DFT results

PtSnO4 (I41md) was studied in r2SCAN meta-GGA, where its average volume per atom equals 11 A^3/atom. Within DFT (PBEsol), the (101) surface of LaPdSn (Pnma) is found to have a surface energy γ of 0.9 J/m^2. Within r²SCAN+U, Magnéli phase V₆O₁₁ is found to have a maximum magnetic moment on an individual atom of 1.40 Bohr magnetons, a saturation magnetisation μ_0M_s of 0.54 T and an energy of the lowest non-ferromagnetic order relative to the ferromagnetic state of 5 meV per magnetic atom. Within r2SCAN meta-GGA, FeCoB₂ (P2₁/m) is found to have a formation energy of -0.2 eV per atom. ZnGa2 (Fddd) was studied in r²SCAN+rVV10, where its formation energy equals 0.1 eV per atom. MgCdSeS (Pca21) was studied in r2SCAN meta-GGA, where its modulus of elasticity in shear equals 18 GPa and its Young's modulus equals 47 GPa. Mn3Sn2 (Pnma) was studied in r2SCAN meta-GGA, where its ratio of the two largest principal plasma energies (smaller/larger) equals 0.99, its total solar absorptance of a smooth, flat surface equals 40 %, its luminous transmittance in daylight (200 nm film) equals 0.00 %, its negative of the ratio of the real to the imaginary part of the permittivity at 555 nm equals 0.30, its reflectance (555 nm) equals 55 % and its reflectivity difference ΔR between polarisations at λ = 555 nm equals 2 points. stannite CuZn₂GaSe₄ (I4̄2m) was studied in TASK, where its theoretical bandgap energy equals 1.7 eV.